Computed values

We ran DFT-HSE06 on interstitial oxygen close to the interface of SiO2 with the (1-100) face of 4H-SiC (1.8 Å into the 4H-SiC from interface 2, bonded to 1 C + 1 Si at charge +2, bonded to 3 Si at charge -2) (remark: one site in one model; one charge is only metastable; includes a wider rearrangement of the stack; the defect moves or rebonds away from this site; this method missed its lab check; includes rebonding) and found that its vertical transition level for charge -1 to 0 above the VBM of 4H-SiC is 1.14 eV, its reorganization energy in the final charge state, q = -1 → 0 is 3.97 eV and its configuration coordinate displacement ΔQ for the 0/-1 transition is 6.0 amu^½ Å.